Calculated properties

Formula  Space group  Method  Formation energy [eV per atom]
Mg6SiAl  P4/mmm, #123  r2SCAN+SOC  0.02